## Ag5Ti2F13 (C2/m), +0.5% biaxial strain in the (001) plane
GGA-PBEsol results
strain energy per atom: 0.149 meV atom⁻¹
average in-plane stress (σ_xx + σ_yy)/2 (tensile > 0): 0.379 GPa